Computed values

Compound & Space group & System & Method & Remark & Result & measured \\
\hline
NiTi$_{4}$O$_{10}$(2 1 1) slab & I4$_{1}$/a & on: cation & r²SCAN & - & adsorption energy of H2O on a metal or metalloid ion -0.99 eV; adsorption energy of NH3 on a metal or metalloid ion -1.76 eV; adsorption energy of H2O on a metal or metalloid ion less that of NH3 0.78 eV & - \\
rock-salt PbSe & Fm-3m & - & HSEsol & without spin-orbit coupling & theoretical band gap 0.6 eV & band gap 0.27 eV (halite) \\
MoTe & P6$_{3}$/m & - & r²SCAN & - & shear modulus 9 GPa; Young's modulus 23 GPa & - \\
L10 FePd(1 0 1) slab & - & - & r²SCAN & - & work function 4.6 eV & - \\
UNTe & P4/nmm & - & r²SCAN & - & density 9.60 g/cm³; energy above competing phases -54 meV/atom; cohesive energy 5.62 eV/atom; states at Fermi level 0.55 per eV per atom & density 10.24 g/cm³ (PbFCl type, measured directly, not X-ray density, direct density measurement) \\
Mo$_{3}$TeS$_{5}$ & Cmc2$_{1}$ & - & r2SCAN+rVV10 & - & volume 19 Å³/atom & - \\
Hf$_{2}$V$_{3}$Re(10-12) slab & P6$_{3}$/mmc & - & r²SCAN & - & surface energy 2.8 J/m2 & - \\
Ni9As8 & Fm-3m & - & GGA-PBEsol & - & volume 16 Å³/atom & - \\
TaPt$_{8}$Cu$_{3}$ & C2/m & - & r²SCAN & - & net moment 0.0 μB/atom & - \\
Cd$_{3}$BeTe$_{4}$ & P6$_{3}$mc & - & HSE06 with spin-orbit coupling & - & theoretical band gap 1.8 eV & - \\
Hf$_{5}$Ti$_{2}$N$_{8}$ & C2/m & - & r²SCAN & - & volume 12 Å³/atom & - \\
Sr$_{3}$Te$_{2}$Br$_{2}$ & I2$_{1}$3 & - & r2SCAN+rVV10 & - & net moment 0.0 μB/atom & - \\